Computed values

* CaCdNb₄O₁₂ [C2/m]: MACE-MPA-0 (machine-learned potential) (remark: doubtful: the cell and its end members may not have kept one structure) mixing enthalpy with respect to P3̄1m CaNb₂O₆ and P3̄1m CdNb₂O₆ 1.467 meV atom⁻¹